Simulation summary

With TASK, we obtain for Zn4S3Se (Amm2) a theoretical E_gap of 3.40 eV.
Calculations on KNa2PO3S (Cm) (-1.5% biaxial strain in the (001) plane) with DD-RSH-CAM yield a theoretical E_gap of 7.57 eV.
With OFR2, we obtain for orthorhombic Sc₂ZrMg (Pmm2, No. 25) a theoretical E_gap of 0.00 eV.
Calculations on tetragonal YZrIr₂Al (I4̄m2, No. 119) (ε_[001] = +2.4%, uniaxial) with DFT-HSE06 yield a theoretical E_gap of 0.00 eV.
Calculations on rhombohedral KTlO₂ (R3̄m, No. 166) with QSGW yield a theoretical E_gap of 2.97 eV.
Calculations on tetragonal ZnTiTa (P4/nmm, No. 129) with DFT-HSE06 yield a theoretical E_gap of 0.00 eV.
With DFT (LDA), we obtain for tetragonal Ga₂BP₃ (I4̄m2, No. 119) (keeping the Al₂BP₃ lattice) a theoretical E_gap of 0.64 eV.
Calculations on tetragonal ordered Si₀.₅Ge₀.₁Sn₀.₄ (I4̄m2, No. 119) (under 2 GPa) with DFT-r2SCAN yield a theoretical E_gap of 0.46 eV.
Calculations on AgAlCl4 (I-4) with PBEsol+D3 yield a theoretical E_gap of 3.70 eV.
With DFT-PBEsol, we obtain for rhombohedral SrSnS₂ (R3̄m, No. 166) a theoretical E_gap of 1.18 eV.
Calculations on double perovskite Ba2ScNbO6 (Fm-3m) with DFT-HSE06 yield a theoretical E_gap of 4.23 eV.
Calculations on orthorhombic Ba₄BiTaO₈ (Cmmm, No. 65) with evGW0@PBEsol yield a theoretical E_gap of 2.93 eV.
With DFT-r2SCAN, we obtain for trigonal Sr₃TiAl₂O₉ (P3̄m1, No. 164) a theoretical E_gap of 0.00 eV.
Calculations on WAuNi2 (I-4m2) with DFT-HSE06 yield a theoretical E_gap of 0.00 eV.
With HSEsol, we obtain for hexagonal Li₂Te (P6₃/mmc, No. 194) a theoretical E_gap of 2.71 eV.
Calculations on orthorhombic Al₂NP (Pmc2₁, No. 26) (under 8 GPa) with DFT-HSE06 yield a theoretical E_gap of 1.49 eV.
With DFT-HSE06, we obtain for orthorhombic BaSnZnSb₂ (Cmc2₁, No. 36) (under 1 GPa) a theoretical E_gap of 0.00 eV.
Calculations on tetragonal Ba₂HFBr₂ (P4̄m2, No. 115) with DFT-r2SCAN yield a theoretical E_gap of 4.32 eV.
Calculations on rhombohedral perovskite BiAlO₃ with CAM-B3LYP+SOC yield a theoretical E_gap of 6.54 eV.
Calculations on TaGeSb (P4/nmm) with DFT-PBEsol yield a theoretical E_gap of 0.00 eV.
Calculations on orthorhombic YAg₂Ga₂ (Fmmm, No. 69) with DFT-PBEsol yield a theoretical E_gap of 0.00 eV.
Calculations on 3R-TaS₂ (ε_biax = -2% in the (0001) plane) with HSE06+D3(BJ) yield a theoretical E_gap of 0.00 eV.
With DFT-HSE06, we obtain for cubic Cu₆In₂N (Fm3̄m, No. 225) a theoretical E_gap of 0.00 eV.
With PBEsol+U, we obtain for cubic ordered Mg₀.₇₅Zn₀.₂₅O (Pm3̄m, No. 221) (+2% equibiaxial strain in (001), other strain components zero) a theoretical E_gap of 2.33 eV.
Calculations on Al2BP2As (P3m1) (-1.5% biaxial strain in the (10-10) plane, other dimensions held) with evGW0@r²SCAN yield a theoretical E_gap of 1.82 eV.
With DFT-PBEsol, we obtain for tetragonal Na₂ZnSiS₄ (I4̄, No. 82) a theoretical E_gap of 3.17 eV.
Calculations on trigonal ordered Sn₀.₂₅Ge₁.₇₅C (P3m1, No. 156) (ε_[112̄0] = +0.5%, uniaxial) with DFT-r2SCAN yield a theoretical E_gap of 0.00 eV.
With WC, we obtain for tetragonal RuCoNiAl₃ (P4mm, No. 99) (ε_biax = +2% in the (110) plane) a theoretical E_gap of 0.00 eV.
With DD-RSH-CAM, we obtain for InAl3As4 (P-43m) a theoretical E_gap of 2.13 eV.
Calculations on orthorhombic YSc₃As₃S (Amm2, No. 38) with DFT-HSE06 yield a theoretical E_gap of 0.00 eV.
With DFT (LDA), we obtain for rhombohedral NaRhSe₂ (R3m, No. 160) (keeping the AgRhSe₂ lattice) a theoretical E_gap of 0.56 eV.
Calculations on monoclinic ordered SnS₀.₂₅Se₀.₅Te₀.₂₅ (P2/m, No. 10) with DFT-r2SCAN yield a theoretical E_gap of 0.00 eV.